Calculated properties

We ran DFT (r2SCAN) on trigonal O9Sb2Zn4 (P-3c1, #165) and found that its density ρ is 6.56 g cm⁻³, its E_hull (compound itself excluded from the hull) is 44 meV/atom and its cohesive energy per atom is 4.02 eV per atom.
When tetragonal AlBeGaIr5Zn2 (P4mm, #99) is calculated with DFT (r2SCAN), the density ρ is 15.26 g cm⁻³, the E_hull (compound itself excluded from the hull) is 26 meV/atom, the cohesive energy per atom is 5.40 eV per atom and the density of states at the Fermi energy is 0.29 per eV per atom.
We ran DFT (r2SCAN) on orthorhombic MgO4SiV (Imma, #74) and found that its density ρ is 4.11 g cm⁻³, its E_hull (compound itself excluded from the hull) is 30 meV/atom and its cohesive energy per atom is 6.02 eV per atom.
We ran r2SCAN+rVV10 on hexagonal Y-Cu-Sn compound YCuSn (P63/mmc, #194) and found that its density ρ is 6.96 g cm⁻³, its cohesive energy per atom is 4.63 eV per atom and its density of states at the Fermi energy is 0.284 per eV per atom.
We ran DFT (r2SCAN) on Re6ZnAl2 (I4/mmm) and found that its density ρ is 16.06 g cm⁻³, its cohesive energy per atom is 6.06 eV per atom and its density of states at the Fermi energy is 0.46 per eV per atom.
When trigonal CNTa4 (P312, #149) is calculated with r2SCAN+rVV10, the density ρ is 15.47 g cm⁻³, the E_hull (compound itself excluded from the hull) is 5 meV/atom, the cohesive energy per atom is 8.55 eV per atom and the density of states at the Fermi energy is 0.29 per eV per atom.
When tetragonal Fe-Co-Al compound Fe11Co7Al2 (P4/mmm, #123) is calculated with DFT (r2SCAN), the density ρ is 7.80 g cm⁻³, the E_hull (compound itself excluded from the hull) is 18 meV/atom and the density of states at the Fermi energy is 0.34 per eV per atom.
We ran DFT (r2SCAN) on tetragonal magnesium palladium phosphide (Mg2Pd8P) (P4/mmm, #123) and found that its density ρ is 9.29 g cm⁻³, its E_hull (compound itself excluded from the hull) is 6 meV/atom, its cohesive energy per atom is 4.15 eV per atom and its density of states at the Fermi energy is 0.44 per eV per atom.
We ran DFT (r2SCAN) on tetragonal Mg-Pd compound MgPd2 (I4/mmm, #139) and found that its density ρ is 8.59 g cm⁻³, its E_hull (compound itself excluded from the hull) is 60 meV/atom, its cohesive energy per atom is 3.83 eV per atom and its density of states at the Fermi energy is 0.30 per eV per atom.
In experiments on CuGaO2 (R-3m), the density is 6.034 g/cm³ (X-ray). We ran DFT (r2SCAN) on delafossite copper(I) gallium oxide (R-3m, #166) and found that its density ρ is 6.30 g cm⁻³, its E_hull (compound itself excluded from the hull) is -12 meV/atom and its cohesive energy per atom is 4.61 eV per atom.
When hexagonal hafnium molybdenum carbide (HfMoC2) (P63/mmc, #194) is calculated with DFT (r2SCAN), the density ρ is 11.08 g cm⁻³, the E_hull (compound itself excluded from the hull) is -6 meV/atom, the cohesive energy per atom is 7.44 eV per atom and the density of states at the Fermi energy is 0.03 per eV per atom.
Experiment gives ZnS (phase not stated) a cohesive energy of 615.51 kJ/mol (enthalpy of atomisation at 298.15 K). Experiment gives ZnS (α (hexagonal), P63mc) a density of 4.09 g/cm³ (theoretical density). We ran DFT (r2SCAN) on orthorhombic zinc(II) sulfide (ZnS) (Pbam, #55) and found that its density ρ is 4.05 g cm⁻³, its E_hull (compound itself excluded from the hull) is 30 meV/atom and its cohesive energy per atom is 3.16 eV per atom.
When cubic ordered BaHf0.5Ti0.5O3 (Fm-3m, #225) is calculated with DFT (r2SCAN), the density ρ is 7.29 g cm⁻³, the E_hull (compound itself excluded from the hull) is 5 meV/atom and the cohesive energy per atom is 6.74 eV per atom.
When Hf2BSb (P63/mmc) is calculated with DFT (r2SCAN), the density ρ is 11.03 g cm⁻³, the E_hull (compound itself excluded from the hull) is 69 meV/atom, the cohesive energy per atom is 6.07 eV per atom and the density of states at the Fermi energy is 0.46 per eV per atom.
When V2ReCo (P42/mmc) is calculated with DFT (r2SCAN), the density ρ is 11.15 g cm⁻³, the E_hull (compound itself excluded from the hull) is 154 meV/atom, the cohesive energy per atom is 5.55 eV per atom and the density of states at the Fermi energy is 0.79 per eV per atom.
We ran DFT (r2SCAN) on hexagonal SrNiO3 (P63/mmc) and found that its density ρ is 5.44 g cm⁻³, its E_hull (compound itself excluded from the hull) is 17 meV/atom and its cohesive energy per atom is 4.93 eV per atom.